AM05 gives PbSiAs2 [I-42d] (cell parameters taken from CdSiAs2) a density of states within about 0.2 eV of the Fermi energy of 0.267 states/eV per atom.

TPSS gives MgZrAu [P4/nmm] a density of states within about 0.2 eV of the Fermi energy of 0.357 states/eV per atom.

r²SCAN predicts that WNi2Si3 [R3m] has a density of states within about 0.2 eV of the Fermi energy of 0.410 states/eV per atom.

HSEsol predicts that Fe3Rh2PtNi2 [Cm] has a density of states within about 0.2 eV of the Fermi energy of 0.384 states/eV per atom, a spin polarization P close to the Fermi level of -44.08 % and a maximum spin magnetic moment on a single atom of 3.482 μB.

r2SCAN+D3(BJ) predicts that rock-salt ZnS [Fm-3m] (-2.4% biaxial strain in the (001) plane) has a density of states within about 0.2 eV of the Fermi energy of 0.085 states/eV per atom, an elastic strain energy of 11.56 meV per atom and an average in-plane stress (tensile positive) of -4.864 GPa.

vdW-DF3-opt1 gives Sc2Pt6B [Fm-3m] a density of states within about 0.2 eV of the Fermi energy of 0.717 states/eV per atom.

GGA-PBEsol predicts that Sn2Ge3Se2Te3 [R-3m] has a density of states within about 0.2 eV of the Fermi energy of 0.040 states/eV per atom.

AM05 predicts that WCrFe [Imma] has a density of states within about 0.2 eV of the Fermi energy of 1.181 states/eV per atom.

rev-vdW-DF2 gives Ta2Te3 [C2/m] (uniaxially strained by -1.5% along [010], zero transverse strain) a density of states within about 0.2 eV of the Fermi energy of 0.491 states/eV per atom, an elastic strain energy of 2.007 meV per atom and a uniaxial stress (+ tensile, − compressive) of -1.626 GPa.

r2SCAN+rVV10 gives VSiSe [P4/nmm] (cell parameters taken from NbSiSe) a density of states within about 0.2 eV of the Fermi energy of 0.480 states/eV per atom.

r²SCAN predicts that Ta3Pt4Cu [Pmmm] (on the lattice of Ta3Ru4Cu) has a density of states within about 0.2 eV of the Fermi energy of 0.665 states/eV per atom.

r²SCAN gives Pt2Al3 [P63/mmc] a density of states within about 0.2 eV of the Fermi energy of 0.393 states/eV per atom.

WC predicts that Co2Ru2GeSi [P4mm] (on the lattice of Co2Ni2GeSi) has a density of states within about 0.2 eV of the Fermi energy of 1.215 states/eV per atom.

DFT-LDA gives hexagonal close-packed nickel ([0001] axis strained uniaxially by +3%) a density of states within about 0.2 eV of the Fermi energy of 1.937 states/eV per atom, an average Fermi velocity of 2.233 10⁵ m/s, a spin polarization P close to the Fermi level of -81.28 % and a maximum spin magnetic moment on a single atom of 0.617 μB. In the lab, unstrained Ni (fcc, Fm-3m) shows an ordered moment of 0.6 μB (for Ni, 0 K, neutron diffraction).

rSCAN predicts that MoCuAl2 [P4/mmm] (+2.4% biaxial strain in the (100) plane) has a density of states within about 0.2 eV of the Fermi energy of 0.605 states/eV per atom, an average Fermi velocity of 3.617 10⁵ m/s, an elastic strain energy of 7.621 meV per atom and an average in-plane stress (tensile positive) of 3.638 GPa.

GGA-PBEsol predicts that Zr4CrN5 [R-3m] has a density of states within about 0.2 eV of the Fermi energy of 0.311 states/eV per atom, a spin polarization P close to the Fermi level of -15.29 % and a maximum spin magnetic moment on a single atom of 1.800 μB.

r²SCAN gives Li7Cu [Cmmm] (cell parameters taken from Ag7Cu) a density of states within about 0.2 eV of the Fermi energy of 0.388 states/eV per atom, an arithmetic mean of the Voigt and Reuss shear moduli of 6.12 GPa, an E_Hill of 16.79 GPa, an isotropic Poisson ratio (VRH) of 0.371, an isotropic aggregate VP of 4.616 km s⁻¹ and a vt (polycrystal) of 2.089 km s⁻¹.

DFT-LDA gives Sc2TiCu [P4/mmm] (-1.5% uniaxial strain along [001]) a density of states within about 0.2 eV of the Fermi energy of 1.193 states/eV per atom and an average Fermi velocity of 2.381 10⁵ m/s.

GGA-PBEsol predicts that AgZn5 [Cmmm] (-1.5% uniaxial strain along [010]) has a density of states within about 0.2 eV of the Fermi energy of 0.299 states/eV per atom, an elastic strain energy of 1.030 meV per atom and a uniaxial stress (+ tensile, − compressive) of -1.254 GPa.

OFR2 predicts that ordered BiSe0.2S0.8 [Immm] has a density of states within about 0.2 eV of the Fermi energy of 0.554 states/eV per atom.

optPBE-vdW predicts that La3ZrIr2Rh2 [P4mm] has a density of states within about 0.2 eV of the Fermi energy of 0.602 states/eV per atom.

SCAN predicts that AgPtIn3 [P2/m] has a density of states within about 0.2 eV of the Fermi energy of 0.242 states/eV per atom.

SCAN predicts that W3Ge [Pm-3n] has a density of states within about 0.2 eV of the Fermi energy of 0.445 states/eV per atom.

mBEEF predicts that V5Ge [Cmmm] (biaxial ε∥ = +1.5%, (100) plane) has a density of states within about 0.2 eV of the Fermi energy of 0.891 states/eV per atom.

GGA-PBEsol gives MgCoNi2B [P4/mmm] (remark: doubtful: the average over energy may be far from the value at the Fermi level itself, and can even change the other way) a density of states within about 0.2 eV of the Fermi energy of 0.403 states/eV per atom.

GGA-PBEsol gives Ta2Co3NiSi4 [P-4m2] (cell parameters taken from Hf2Co3NiSi4) a density of states within about 0.2 eV of the Fermi energy of 0.599 states/eV per atom, a spin polarization P close to the Fermi level of -10.05 %, a maximum spin magnetic moment on a single atom of 0.499 μB, a magneto-crystalline anisotropy energy per atom (positive values indicate an easy axis) of 0.026 meV per atom, a uniaxial magnetocrystalline anisotropy constant Ku (positive for easy axis) of 0.320 MJ/m³ and an orbital magnetic moment μL of the most magnetic species of 0.017 μB.

PBEsol+SOC gives PbSnCdSe3 [I4mm] (cell parameters taken from PbSnZnSe3) a density of states within about 0.2 eV of the Fermi energy of 0.085 states/eV per atom.

GGA-PBEsol predicts that Ca2PbBiO6 [R3] has a density of states within about 0.2 eV of the Fermi energy of 0.217 states/eV per atom.

GGA-PBEsol gives MgGa6Al [P4/mmm] (at p = 2.5 GPa) a density of states within about 0.2 eV of the Fermi energy of 0.366 states/eV per atom.

rev-vdW-DF2 gives Pb3SiC6 [R3m] a density of states within about 0.2 eV of the Fermi energy of 0.315 states/eV per atom.

DFT-LDA predicts that TiSi (titanium monosilicide) [P213] (cell parameters taken from MnSi) has a density of states within about 0.2 eV of the Fermi energy of 0.672 states/eV per atom.

DFT-LDA gives RuNiCu [Imm2] (at p = 5 GPa) a density of states within about 0.2 eV of the Fermi energy of 1.394 states/eV per atom and an average Fermi velocity of 2.179 10⁵ m/s.